DFT results

H2O* + O* → 2 OH* on the Hf/N-terminated HfN(100) surface
functional: RPBE//rev-vdW-DF2
remark: not checked against measurements
reaction energy with each species adsorbed separately: -1.48 eV